Computed values

Calculations on L12 LuAl3 (Pm-3m) with DFT-PBEsol yield an electronic density of states near the Fermi level (within about 0.2 eV) of 0.325 states/eV per atom, a mean Fermi velocity ⟨vF⟩ of 7.368 10⁵ m/s, a directionally averaged bare plasma frequency of 6.095 eV and a product of resistivity and electron mean free path, averaged over directions of 12.52 10⁻¹⁶ Ω m². Calculations on TiGa2 (#139) with DFT-PBEsol yield an electronic density of states near the Fermi level (within about 0.2 eV) of 0.535 states/eV per atom, a mean Fermi velocity ⟨vF⟩ of 4.581 10⁵ m/s, a directionally averaged bare plasma frequency of 5.086 eV, an in-plane Drude plasma frequency of 5.457 eV, a ħω_p,c of 4.249 eV and a product of resistivity and electron mean free path, averaged over directions of 11.47 10⁻¹⁶ Ω m². With DFT-PBE, we obtain for YGa6 (#221) (remark: doubtful) an electronic density of states near the Fermi level (within about 0.2 eV) of 0.622 states/eV per atom. Calculations on alpha-Sn (#227) (-1.2% biaxial strain in the (111) plane) with WC+SOC yield an electronic density of states near the Fermi level (within about 0.2 eV) of 0.077 states/eV per atom. With DFT-PBEsol, we obtain for Zr2Ir (#140) an electronic density of states near the Fermi level (within about 0.2 eV) of 1.183 states/eV per atom, a directionally averaged bare plasma frequency of 3.582 eV, an in-plane Drude plasma frequency of 3.510 eV, a ħω_p,c of 3.721 eV, a product of resistivity and electron mean free path, averaged over directions of 11.47 10⁻¹⁶ Ω m² and a basal-plane ρλ of 11.70 10⁻¹⁶ Ω m². With DFT-PBE, we obtain for Sr2N (#166) an electronic density of states near the Fermi level (within about 0.2 eV) of 0.319 states/eV per atom and a mean Fermi velocity ⟨vF⟩ of 4.710 10⁵ m/s. Calculations on TiMo3 (#65) with DFT-PBE yield an electronic density of states near the Fermi level (within about 0.2 eV) of 0.894 states/eV per atom and a mean Fermi velocity ⟨vF⟩ of 4.315 10⁵ m/s. Calculations on PtRhCu6 (#187) with PW91 yield an electronic density of states near the Fermi level (within about 0.2 eV) of 0.555 states/eV per atom. Calculations on W3Ag (#221) with revTPSS yield an electronic density of states near the Fermi level (within about 0.2 eV) of 0.554 states/eV per atom and a mean Fermi velocity ⟨vF⟩ of 6.269 10⁵ m/s. Calculations on Heusler ScPd2Sn (Fm-3m) with LDA (VWN) yield an electronic density of states near the Fermi level (within about 0.2 eV) of 0.496 states/eV per atom and a mean Fermi velocity ⟨vF⟩ of 4.914 10⁵ m/s. With DFT-r2SCAN, we obtain for AgAl3 (#187) an electronic density of states near the Fermi level (within about 0.2 eV) of 0.313 states/eV per atom, a mean Fermi velocity ⟨vF⟩ of 10.63 10⁵ m/s, a directionally averaged bare plasma frequency of 8.855 eV, an in-plane Drude plasma frequency of 8.796 eV, a ħω_p,c of 8.972 eV and a product of resistivity and electron mean free path, averaged over directions of 8.072 10⁻¹⁶ Ω m². Experiment gives Re (P63/mmc) a Young's modulus of 461 GPa (polycrystal, 293 K, as wrought). Experiment gives Re (hcp, P63/mmc) a shear modulus of 181 GPa. With DFT-r2SCAN, we obtain for fcc Re an electronic density of states near the Fermi level (within about 0.2 eV) of 0.783 states/eV per atom, a mean Fermi velocity ⟨vF⟩ of 7.759 10⁵ m/s, a G_Hill of 199.2 GPa, a VRH Young's modulus of 510.6 GPa, an elastic stiffness coefficient c11 of 589.5 GPa and an elastic stiffness coefficient c12 of 288.9 GPa. With DFT-r2SCAN, we obtain for Ga2Se3 (C2/m) an electronic density of states near the Fermi level (within about 0.2 eV) of 0.086 states/eV per atom. With DFT-r2SCAN, we obtain for Li5Cd2 (#166) an electronic density of states near the Fermi level (within about 0.2 eV) of 0.412 states/eV per atom. With DFT-PBEsol, we obtain for B1 CdTe an electronic density of states near the Fermi level (within about 0.2 eV) of 0.466 states/eV per atom, a mean Fermi velocity ⟨vF⟩ of 5.935 10⁵ m/s and a total energy per atom referenced to the zinc-blende (B3) structure of 125.0 meV per atom. Calculations on TaC (P-6m2) (on the lattice of WC) with DFT-r2SCAN yield an electronic density of states near the Fermi level (within about 0.2 eV) of 0.664 states/eV per atom and a mean Fermi velocity ⟨vF⟩ of 4.427 10⁵ m/s. With DFT (LDA), we obtain for ZrMoNb2N4 (#187) an electronic density of states near the Fermi level (within about 0.2 eV) of 0.380 states/eV per atom. Calculations on Pt2In3 (#164) with DFT-PBE yield an electronic density of states near the Fermi level (within about 0.2 eV) of 0.228 states/eV per atom. Calculations on fluorite-type AuIn2 (at 4 GPa) with optB88-vdW yield an electronic density of states near the Fermi level (within about 0.2 eV) of 0.341 states/eV per atom and a mean Fermi velocity ⟨vF⟩ of 11.76 10⁵ m/s. With DFT-PBEsol, we obtain for CsCl-type MgPd (Pm-3m) (+2% biaxial strain in the (001) plane) an electronic density of states near the Fermi level (within about 0.2 eV) of 0.325 states/eV per atom, a directionally averaged bare plasma frequency of 7.334 eV, an in-plane Drude plasma frequency of 7.952 eV, a ħω_p,c of 5.905 eV, a product of resistivity and electron mean free path, averaged over directions of 9.620 10⁻¹⁶ Ω m² and a basal-plane ρλ of 8.093 10⁻¹⁶ Ω m². With optB88-vdW, we obtain for Lu3InC (#221) an electronic density of states near the Fermi level (within about 0.2 eV) of 0.131 states/eV per atom. With DFT-PBEsol, we obtain for C15 SrRh2 an electronic density of states near the Fermi level (within about 0.2 eV) of 1.141 states/eV per atom, a directionally averaged bare plasma frequency of 4.177 eV and a product of resistivity and electron mean free path, averaged over directions of 9.604 10⁻¹⁶ Ω m². Calculations on TiNi2B (#225) with RPBE yield an electronic density of states near the Fermi level (within about 0.2 eV) of 0.756 states/eV per atom and a mean Fermi velocity ⟨vF⟩ of 2.488 10⁵ m/s. With PBE+rVV10L, we obtain for LaGa2 (#191) (on the lattice of YGa2) an electronic density of states near the Fermi level (within about 0.2 eV) of 0.620 states/eV per atom and a mean Fermi velocity ⟨vF⟩ of 4.215 10⁵ m/s. Calculations on Ti2PtAl (#123) with DFT-r2SCAN yield an electronic density of states near the Fermi level (within about 0.2 eV) of 1.021 states/eV per atom and a mean Fermi velocity ⟨vF⟩ of 3.377 10⁵ m/s. With DFT (LDA), we obtain for ZrNbMoC2 (R3m) an electronic density of states near the Fermi level (within about 0.2 eV) of 0.300 states/eV per atom. With DFT-PBE, we obtain for 3R-CaSi2 (R-3m) an electronic density of states near the Fermi level (within about 0.2 eV) of 0.234 states/eV per atom, a mean Fermi velocity ⟨vF⟩ of 4.047 10⁵ m/s, a directionally averaged bare plasma frequency of 2.402 eV, an in-plane Drude plasma frequency of 2.111 eV, a ħω_p,c of 2.898 eV and a product of resistivity and electron mean free path, averaged over directions of 39.82 10⁻¹⁶ Ω m². Calculations on L10 NiZn with WC yield an electronic density of states near the Fermi level (within about 0.2 eV) of 0.294 states/eV per atom and a mean Fermi velocity ⟨vF⟩ of 7.786 10⁵ m/s. With DFT-PBE, we obtain for Nb2AsP (P-6m2) an electronic density of states near the Fermi level (within about 0.2 eV) of 0.236 states/eV per atom and a mean Fermi velocity ⟨vF⟩ of 2.996 10⁵ m/s. With DFT-PBE, we obtain for A15 Zr3Sn an electronic density of states near the Fermi level (within about 0.2 eV) of 1.417 states/eV per atom. With DFT (LDA), we obtain for IrO2 (#136) (at 6 GPa) an electronic density of states near the Fermi level (within about 0.2 eV) of 0.441 states/eV per atom. With DFT-PBEsol, we obtain for B2 RhAl (at 4.5 GPa) an electronic density of states near the Fermi level (within about 0.2 eV) of 0.252 states/eV per atom, a mean Fermi velocity ⟨vF⟩ of 5.878 10⁵ m/s, a directionally averaged bare plasma frequency of 4.957 eV and a product of resistivity and electron mean free path, averaged over directions of 16.98 10⁻¹⁶ Ω m².